Simulation summary

According to MACE-MPA-0 (machine-learned potential), monoclinic Sr₂AuAsO₆ (C2/m) (+0.75% (010) biaxial strain) has an E_strained − E_unstrained of 0.824 meV per atom and a ⟨σ∥⟩ (tension positive) of 1.264 GPa.

At the HSE level, MoPt3 (Pm-3m) (-0.75% biaxial strain in the (001) plane) (remark: doubtful) shows an E_strained − E_unstrained of 1.554 meV per atom and a ⟨σ∥⟩ (tension positive) of -2.440 GPa.

At the MACE-MPA-0 (machine-learned potential) level, tetragonal Sr₄Sn₃O₁₀ (I4/mmm) (+1.6% (100) biaxial strain) shows an E_strained − E_unstrained of 6.250 meV per atom and a ⟨σ∥⟩ (tension positive) of 4.172 GPa.

According to EAM (force field), tetragonal Fe₂Ni₃Cu (P4/mmm) (-1.5% (110) biaxial strain) has an E_strained − E_unstrained of 2.255 meV per atom and a ⟨σ∥⟩ (tension positive) of -2.231 GPa.

According to GGA-PBEsol, trigonal Hg₅ZnSe₅Te (P3) (+2% (0001) biaxial strain) has an E_strained − E_unstrained of 5.432 meV per atom and a ⟨σ∥⟩ (tension positive) of 1.632 GPa.

At the WC level, Cs2Cu2ZrTe4 (C222) (-2.25% biaxial strain in the (001) plane) shows an E_strained − E_unstrained of 6.132 meV per atom and a ⟨σ∥⟩ (tension positive) of -1.470 GPa.

According to r²SCAN, hexagonal Cd₄Pd₂GaAl (P6̄m2) (-2.4% (0001) biaxial strain) (remark: doubtful) has an E_strained − E_unstrained of 14.87 meV per atom.

According to PET-OMat-S (machine-learned potential), orthorhombic ZrCrSi₄C₆ (Pmm2) (ε_[001] = -3%, uniaxial) has an E_strained − E_unstrained of 6.873 meV per atom and a uniaxial stress σ (positive in tension) of -6.240 GPa.

According to GGA-PBEsol, Ti3Co5Al2 (P4/mmm) (-1.2% biaxial strain in the (001) plane) has an E_strained − E_unstrained of 2.830 meV per atom and a ⟨σ∥⟩ (tension positive) of -2.482 GPa.

According to MACE-MPA-0 (machine-learned potential), tetragonal Nb₆MoPd (I4/mmm) (-0.5% (110) biaxial strain) has an E_strained − E_unstrained of 0.780 meV per atom and a ⟨σ∥⟩ (tension positive) of -1.444 GPa.

According to PET-MAD-S 1.6 (machine-learned potential), tetragonal Ta₅Nb₄ (I4/mmm) (ε_[001] = -3%, uniaxial) has an E_strained − E_unstrained of 3.401 meV per atom and a uniaxial stress σ (positive in tension) of -2.027 GPa.

At the SCAN level, tetragonal Ca₃Ga₂O₆ (I4/mmm) (ε_[100] = -2%, uniaxial) shows an E_strained − E_unstrained of 0.936 meV per atom and a uniaxial stress σ (positive in tension) of -1.126 GPa.

At the WC level, tetragonal magnesium boron nitride (Mg₃BN₃) (P4/mmm) (+1.5% (100) biaxial strain) shows an E_strained − E_unstrained of 4.594 meV per atom and a ⟨σ∥⟩ (tension positive) of 4.397 GPa.

At the rigid-ion Morse (force field) level, hexagonal gadolinium(III) oxide (P3̄m1) (strained +1.8% in shear between [112̄0] and [11̄00]) shows an E_strained − E_unstrained of 0.345 meV per atom and a shear stress of 0.418 GPa.

At the DFT-LDA level, orthorhombic Pb₂SnS₃ (Pmmn) (+0.5% (001) biaxial strain) shows an E_strained − E_unstrained of 0.689 meV per atom and a ⟨σ∥⟩ (tension positive) of 0.856 GPa.

According to GGA-PBEsol, tetragonal Ta₃Cu₅ (P4/mmm) (+2.4% equibiaxial strain in (001), other strain components zero) (remark: doubtful) has an E_strained − E_unstrained of 18.63 meV per atom.